Q: What does PBEsol give for cubic BaZrO$_3$?
A: The lattice parameter a is 4.191 Å, the ρ is 6.240 g/cc, the average distance from each atom to its closest neighbor is 2.269 Å, the shortest bond length from Zr to its first coordination sphere is 2.095 Å and the maximum first-shell bond length around zirconium is 2.095 Å.
In experiments on it, a = 4.185 Å (cubic) and the density is 6.26 g/cm³ (pycnometry).

Task: estimate the PBEsol result for TiHfSi (P63/mmc).
Answer: lattice parameter a 4.491 Å, lattice constant c 5.574 Å, ρ 8.679 g/cc, average distance from each atom to its closest neighbor 2.658 Å, shortest bond length from Hf to its first coordination sphere 2.787 Å and maximum first-shell bond length around hafnium 2.944 Å

Q: What does PBEsol give for GeSiS$_4$ (I-4)?
A: The lattice parameter a is 5.543 Å, the lattice constant c is 8.795 Å, the ρ is 2.814 g/cc and the average distance from each atom to its closest neighbor is 2.151 Å.

Task: estimate the rev-vdW-DF2 result for CdI2-type FeBr$_2$ (P-3m1) (+2% strain applied along the [11-20] axis).
Answer: lattice parameter a 3.679 Å, lattice constant c 6.182 Å, ρ 4.883 g/cc, average distance from each atom to its closest neighbor 2.593 Å, shortest bond length from Fe to its first coordination sphere 2.593 Å and maximum first-shell bond length around iron 2.617 Å
In the lab, unstrained FeBr2 (CdI2 type, P-3m1) shows a = 3.772 Å. In the lab, unstrained FeBr2 (P-3m1) shows a density of 4.636 g/cm³ (298 K).

Task: estimate the PBEsol result for 2H-AuAlO$_2$ (P6$_3$/mmc) (under biaxial strain of +0.5% in the (0001) plane).
Answer: lattice parameter a 2.921 Å, ρ 9.390 g/cc, average distance from each atom to its closest neighbor 1.979 Å, shortest bond length from Al to its first coordination sphere 1.933 Å, maximum first-shell bond length around aluminum 1.933 Å and ε$_{zz}$ (z normal to the (0001) plane) -0.210 %

Task: estimate the rev-vdW-DF2 result for PbSi$_3$C$_2$Ge$_2$ (P3m1) (external pressure of 2 GPa).
Answer: lattice parameter a 3.171 Å, lattice constant c 14.88 Å, ρ 5.907 g/cc, average distance from each atom to its closest neighbor 2.155 Å, shortest bond length from Pb to its first coordination sphere 2.441 Å and maximum first-shell bond length around lead 2.441 Å

Q: What does PBE give for Ni$_2$GeSi (Pmc2$_1$) (+1% strain applied along the [001] axis)?
A: The lattice parameter a is 3.396 Å, the length of lattice vector b is 5.743 Å, the lattice constant c is 5.346 Å, the ρ is 6.947 g/cc, the average distance from each atom to its closest neighbor is 2.323 Å and the shortest bond length from Si to its first coordination sphere is 2.295 Å.

Q: What does PBE+D3(BJ) give for BiVS$_2$Se$_2$ (P3m1)?
A: The lattice parameter a is 3.427 Å, the lattice constant c is 12.70 Å, the ρ is 6.197 g/cc and the average distance from each atom to its closest neighbor is 2.615 Å.

Task: estimate the r2SCAN result for HfTiMo$_2$C$_4$ (C2/m) (-1% strain applied along the [010] axis).
Answer: lattice parameter a 10.41 Å, length of lattice vector b 3.063 Å, lattice constant c 5.449 Å, ρ 9.034 g/cc, average distance from each atom to its closest neighbor 2.151 Å and shortest bond length from C to its first coordination sphere 2.116 Å

Task: estimate the r2SCAN result for SnSi$_3$O$_8$ (P2/m) (ordered P2/m structure).
Answer: lattice parameter a 4.301 Å, length of lattice vector b 2.809 Å, lattice constant c 8.747 Å, ρ 5.201 g/cc and average distance from each atom to its closest neighbor 1.806 Å

Task: estimate the PBEsol result for AuCuSn$_2$ (Imm2) (-1.5% strain applied along the [010] axis).
Answer: lattice parameter a 4.292 Å, length of lattice vector b 10.34 Å, lattice constant c 7.327 Å, ρ 10.18 g/cc, average distance from each atom to its closest neighbor 2.619 Å and shortest bond length from Cu to its first coordination sphere 2.429 Å

Q: What does PBEsol give for MnS (R-3m) (under biaxial strain of +0.8% in the (0001) plane)?
A: The lattice parameter a is 3.601 Å, the lattice constant c is 8.592 Å, the ρ is 4.492 g/cc, the average distance from each atom to its closest neighbor is 2.524 Å, the shortest bond length from Mn to its first coordination sphere is 2.524 Å and the maximum first-shell bond length around manganese is 2.524 Å.
Measurements on unstrained MnS (Fm-3m) find a density of 4 g/cm³ (green form).

Task: estimate the PBEsol result for HfGeSi4N8 (I-4).
Answer: lattice parameter a 6.738 Å, lattice constant c 6.600 Å, ρ 5.270 g/cc and average distance from each atom to its closest neighbor 1.767 Å

Task: estimate the PBEsol result for SnGe$_2$Si$_3$N$_8$ (Pm).
Answer: lattice parameter a 7.853 Å, length of lattice vector b 3.044 Å, lattice constant c 8.007 Å, ρ 4.577 g/cc, average distance from each atom to its closest neighbor 1.776 Å and ∠(a, c) of the conventional cell 119.3 deg

Task: estimate the PBE result for NaCrTeS$_4$ (P2/m) (-1.5% strain applied along the [010] axis).
Answer: lattice parameter a 6.437 Å, length of lattice vector b 3.639 Å, lattice constant c 7.289 Å, ρ 3.312 g/cc, average distance from each atom to its closest neighbor 2.528 Å and shortest bond length from S to its first coordination sphere 2.438 Å

Q: What does PBEsol give for Mo2CoNiSi2 (R-3m)?
A: The lattice parameter a is 3.975 Å, the lattice constant c is 18.70 Å, the ρ is 7.120 g/cc, the average distance from each atom to its closest neighbor is 2.373 Å, the shortest bond length from Co to its first coordination sphere is 2.379 Å and the maximum first-shell bond length around cobalt is 2.414 Å.